We ran r²SCAN-D4//ωB97X-D3(BJ) on the gas-phase addition WO2Cl2 + CH3OH → WO(CH3O)(OH)Cl2 (remark: not checked against measurements) and found that its enthalpic barrier at 298 K from infinitely separated reactants along the singlet reaction path is 21.0 kJ/mol.

When the gas-phase reaction Al(N(CH3)2)2Cp → AlH(N(CH3)2)Cp + CH3NCH2 is calculated with PBE0-D3(BJ) (remark: the same calculation in ωB97M-V missed its lab check on main-group barriers), the activation enthalpy at 298 K (one step) is 171.8 kJ/mol and the Eyring activation entropy at 298 K and 1 bar (single step) is 1 J/(mol K).

We ran ωB97M-V//ωB97X-D3(BJ) on the gas-phase abstraction Ir(MeCp)(chd) + CH3 → Ir(cyclo[C(CH2)CHCHCHCH])(chd) + CH4 (chd: 1,3-cyclohexadiene) (remark: this method missed its lab check on activation energies) and found that its activation enthalpy at 298 K relative to the separated reactants on the doublet surface is 45.7 kJ/mol.

We ran PBE0-D3(BJ) on the gas-phase reaction PI3 + NH3 → PI2(NH2) + HI (remark: not checked against measurements; the barrier from the reactants' complex may be much higher) and found that its one-step enthalpic barrier at 298 K, measured from the isolated reactants is 24.2 kJ/mol and its S(TS) − ΣS(separated reactants) at 298 K and 1 bar, one step is -140 J/(mol K).

When the gas-phase reaction GeCl4 + HF → GeFCl3 + HCl is calculated with ωB97M-V//PBE0-D3(BJ) (remark: not checked against measurements; the barrier from the reactants' complex may be much higher), the one-step enthalpic barrier at 298 K, measured from the isolated reactants is 112.0 kJ/mol, the ΔG^‡ at 298 K, 1 bar for one step, referenced to isolated reactants is 150 kJ/mol, the ΔG^‡ at 500 K, 1 bar for one step, referenced to isolated reactants is 177 kJ/mol and the ΔG^‡ at 700 K, 1 bar for one step, referenced to isolated reactants is 205 kJ/mol.

We ran PW6B95-D3(BJ)//ωB97X-D3(BJ) on the abstraction reaction MoOCl<sub>4</sub> + H → MoOCl<sub>3</sub> + HCl in the gas phase (remark: the same calculation in ωB97M-V missed its lab check on activation energies) and found that its activation enthalpy at 298 K relative to the separated reactants on the doublet surface is -6.2 kJ/mol.

When the gas-phase reaction ZrCp2Cl2 + H2O → ZrCpCl2(OH) + CpH is calculated with r²SCAN-D4//PBE0-D3(BJ) (remark: not checked against measurements; the barrier from the reactants' complex may be much higher), the one-step enthalpic barrier at 298 K, measured from the isolated reactants is 69.6 kJ/mol.

We ran PW6B95-D3(BJ)//ωB97X-D3(BJ) on the gas-phase protolysis NiCp2 + HI → NiCpI + CpH (remark: the same calculation in ωB97M-V missed its lab check on activation energies) and found that its enthalpic barrier at 298 K from infinitely separated reactants along the triplet reaction path is 64.6 kJ/mol.